Calculated properties

At the r²SCAN level, a neutral zinc monovacancy (V<sub>Zn</sub>) in ZnCd<sub>3</sub>S<sub>2</sub>Te<sub>2</sub> [Pm] (32 atoms per supercell, pure elements as reference) shows a defect formation enthalpy ΔH<sub>f</sub> of 3.11 eV.
At the PET-OMat-S (machine-learned potential) level, neutral interstitial indium (In<sub>i</sub>) in InNi<sub>2</sub>CoSb [P-6m2] (30 atoms per supercell, pure elements as reference) shows a defect formation enthalpy ΔH<sub>f</sub> of 0.41 eV.
According to r²SCAN, a neutral O vacancy in Ba2FeBiO6 [I4/mmm] (30-atom cell, from the pure elements) (remark: not the ground state) has a defect formation enthalpy ΔH<sub>f</sub> of 1.11 eV.
According to rev-vdW-DF2, a neutral platinum monovacancy (V<sub>Pt</sub>) (site 2 of 3) in Pt<sub>2</sub>RhMg<sub>3</sub> [P-3m1] (48 atoms per supercell, pure elements as reference) (remark: doubtful: it includes the strain energy of another functional's geometry) has a defect formation enthalpy ΔH<sub>f</sub> of 1.65 eV.
According to HSE06, a neutral germanium monovacancy (V<sub>Ge</sub>) in CuRh<sub>2</sub>Ge [Fm-3m] (32 atoms per supercell, pure elements as reference) (remark: doubtful: it includes the strain energy of another functional's geometry) has a defect formation enthalpy ΔH<sub>f</sub> of 4.41 eV.
According to HSE06, a neutral phosphorus monovacancy (V<sub>P</sub>) (site 4 of 6) in In<sub>8</sub>P<sub>6</sub>AsSb [Pm] (32 atoms per supercell, pure elements as reference) (remark: doubtful: it includes the strain energy of another functional's geometry) has a defect formation enthalpy ΔH<sub>f</sub> of 2.92 eV.
At the PET-OMAD-S (machine-learned potential) level, a neutral carbon monovacancy (V<sub>C</sub>) (site 1 of 5) in Mo<sub>2</sub>TiSi<sub>2</sub>C<sub>5</sub> [P3m1] (40 atoms per supercell, pure elements as reference) shows a defect formation enthalpy ΔH<sub>f</sub> of 0.78 eV.
According to r²SCAN, a neutral lutetium monovacancy (V<sub>Lu</sub>) (17-fold site) in Lu<sub>5</sub>Si<sub>3</sub>O [Fmmm] (36 atoms per supercell, pure elements as reference) has a defect formation enthalpy ΔH<sub>f</sub> of 2.32 eV.
According to TM, neutral interstitial boron (B<sub>i</sub>) in MoBa<sub>2</sub>O<sub>4</sub> [I4/mmm] (35 atoms per supercell, pure elements as reference) (remark: doubtful: it includes the strain energy of another functional's geometry) has a defect formation enthalpy ΔH<sub>f</sub> of 6.73 eV.
At the r²SCAN+rVV10 level, a neutral Cs vacancy in Cs2FeNiC6N6 [Fm-3m] (32-atom cell, from the pure elements) shows a defect formation enthalpy ΔH<sub>f</sub> of 4.80 eV.
According to r²SCAN, a neutral nitrogen monovacancy (V<sub>N</sub>) (next to 1 Al, 1 Ga and 2 In) in AlGa<sub>2</sub>In<sub>3</sub>N<sub>6</sub> [P2] (24 atoms per supercell, pure elements as reference) has a defect formation enthalpy ΔH<sub>f</sub> of 3.08 eV.
According to LDA, neutral interstitial oxygen (O<sub>i</sub>) in In<sub>3</sub>Ti<sub>4</sub>Hf<sub>2</sub> [C2/m] (27 atoms per supercell, pure elements as reference) (remark: doubtful: it includes the strain energy of another functional's geometry) has a defect formation enthalpy ΔH<sub>f</sub> of -5.86 eV.
At the r²SCAN+D3(BJ) level, a neutral potassium monovacancy (V<sub>K</sub>) (10-fold site) in AuK<sub>5</sub>O<sub>2</sub>Te [P4/mmm] (36 atoms per supercell, pure elements as reference) shows a defect formation enthalpy ΔH<sub>f</sub> of 2.70 eV.
At the r²SCAN level, a neutral niobium monovacancy (V<sub>Nb</sub>) in NbAlBa<sub>2</sub>O<sub>6</sub> [P4/mmm] (40 atoms per supercell, pure elements as reference) shows a defect formation enthalpy ΔH<sub>f</sub> of 15.28 eV.
At the HSE06 level, a neutral tellurium monovacancy (V<sub>Te</sub>) (site 3 of 3) in Hg<sub>3</sub>MgTe<sub>4</sub> [Pmn2<sub>1</sub>] (32 atoms per supercell, pure elements as reference) (remark: doubtful: it includes the strain energy of another functional's geometry) shows a defect formation enthalpy ΔH<sub>f</sub> of 1.74 eV.
At the PBEsol level, a neutral Mg-on-Bi antisite in Mg6Bi2N [Fm-3m] (36-atom cell, from the pure elements) shows a defect formation enthalpy ΔH<sub>f</sub> of 0.90 eV.
According to PBEsol, a neutral gallium monovacancy (V<sub>Ga</sub>) (site 2 of 2) in Ga<sub>4</sub>InN<sub>5</sub> [Imm2] (30 atoms per supercell, pure elements as reference) has a defect formation enthalpy ΔH<sub>f</sub> of 7.58 eV.
At the r²SCAN level, a neutral V-on-Hf antisite (site 2 of 2) in Hf4VC5 [R-3m] (30-atom cell, from the pure elements) shows a defect formation enthalpy ΔH<sub>f</sub> of 1.75 eV.
According to r²SCAN+SOC, a neutral barium monovacancy (V<sub>Ba</sub>) (site 2 of 2) in BiSn<sub>2</sub>Ba<sub>3</sub>O<sub>9</sub> [P-3m1] (30 atoms per supercell, pure elements as reference) (remark: doubtful: it includes the strain energy of another functional's geometry) has a defect formation enthalpy ΔH<sub>f</sub> of 7.99 eV.
At the PBEsol level, a neutral palladium monovacancy (V<sub>Pd</sub>) (11-fold site) in Pd<sub>5</sub>TiSi [P4/mmm] (28 atoms per supercell, pure elements as reference) shows a defect formation enthalpy ΔH<sub>f</sub> of 2.30 eV.
According to r²SCAN, a neutral O interstitial in RbFeGaF6 [P312] (27-atom cell, from the pure elements) has a defect formation enthalpy ΔH<sub>f</sub> of -1.30 eV.
At the r²SCAN level, a neutral arsenic monovacancy (V<sub>As</sub>) (site 1 of 2) in In<sub>3</sub>As<sub>2</sub>Sb [P6<sub>3</sub>mc] (36 atoms per supercell, pure elements as reference) shows a defect formation enthalpy ΔH<sub>f</sub> of 2.64 eV.
According to r²SCAN+SOC, a neutral silicon monovacancy (V<sub>Si</sub>) (site 3 of 3) in Ru<sub>6</sub>TiSi<sub>5</sub> [C2/m] (36 atoms per supercell, pure elements as reference) (remark: doubtful: it includes the strain energy of another functional's geometry) has a defect formation enthalpy ΔH<sub>f</sub> of 0.76 eV.
According to MACE-MPA-0 (machine-learned potential), a neutral Ag-on-Sc antisite (next to 4 Ag, 3 Al, 1 In and 6 Sc) in Sc4Ag2InAl [R-3m] (32-atom cell, from the pure elements) has a defect formation enthalpy ΔH<sub>f</sub> of 0.79 eV.
At the r²SCAN level, a neutral Ag vacancy (site 3 of 4) in Ag5Al7 [Pm] (24-atom cell, Al-rich) shows a defect formation enthalpy ΔH<sub>f</sub> of 0.59 eV.
At the PBEsol level, a neutral arsenic monovacancy (V<sub>As</sub>) in Al<sub>2</sub>BP<sub>2</sub>As [P3m1] (54 atoms per supercell, pure elements as reference) shows a defect formation enthalpy ΔH<sub>f</sub> of 3.75 eV.
According to PBEsol, neutral interstitial nitrogen (N<sub>i</sub>) in Cr<sub>2</sub>WTa [P4/mmm] (32 atoms per supercell, pure elements as reference) has a defect formation enthalpy ΔH<sub>f</sub> of -1.16 eV.
According to r²SCAN+SOC, a neutral Ti-on-Mo antisite in TiMoAlN [P-3m1] (32-atom cell, from the pure elements) has a defect formation enthalpy ΔH<sub>f</sub> of -2.50 eV.
At the r²SCAN level, neutral interstitial oxygen (O<sub>i</sub>) in perovskite FeSrO<sub>3</sub> (35 atoms per supercell, pure elements as reference) shows a defect formation enthalpy ΔH<sub>f</sub> of 2.12 eV.
According to SG4, a neutral nitrogen monovacancy (V<sub>N</sub>) in ZnTi<sub>4</sub>N<sub>2</sub> [Cmcm] (42 atoms per supercell, pure elements as reference) (remark: doubtful: it includes the strain energy of another functional's geometry) has a defect formation enthalpy ΔH<sub>f</sub> of 4.47 eV.
According to r²SCAN, a neutral gallium monovacancy (V<sub>Ga</sub>) (site 1 of 5) in Ga<sub>7</sub>PdY<sub>2</sub> [P4mm] (30 atoms per supercell, pure elements as reference) has a defect formation enthalpy ΔH<sub>f</sub> of 1.02 eV.
According to PET-OMat-S (machine-learned potential), a neutral cobalt monovacancy (V<sub>Co</sub>) in Al<sub>3</sub>GaCo<sub>3</sub> [R-3m] (28 atoms per supercell, pure elements as reference) has a defect formation enthalpy ΔH<sub>f</sub> of 0.75 eV.